tetragonal RbNa2BP2 (space group I4/mmm) by G0W0 with the Bethe-Salpeter equation (from r2SCAN) → computed optical band gap (G0W0-BSE) 2.76 eV, lowest zero-momentum exciton energy E_X (G0W0/BSE) 2.76 eV, computed E_b of the optical-gap exciton 0.63 eV
Na4Zr2Si3O12 (space group R-3c) by G0W0 with the Bethe-Salpeter equation (from r2SCAN) → computed optical band gap (G0W0-BSE) 6.33 eV, lowest zero-momentum exciton energy E_X (G0W0/BSE) 6.33 eV, computed E_b of the optical-gap exciton 0.96 eV
BaB2O4 (space group P21/c) by G0W0 with the Bethe-Salpeter equation (from r2SCAN) → computed optical band gap (G0W0-BSE) 7.15 eV, lowest zero-momentum exciton energy E_X (G0W0/BSE) 7.21 eV, computed E_b of the optical-gap exciton 1.31 eV [measured: BaB2O4 (R3c): band gap 6.2 eV (direct)]
orthorhombic Li5AgS3 (space group Imm2) by G0W0 with the Bethe-Salpeter equation (from r2SCAN) → computed optical band gap (G0W0-BSE) 3.89 eV, lowest zero-momentum exciton energy E_X (G0W0/BSE) 3.89 eV, computed E_b of the optical-gap exciton 0.34 eV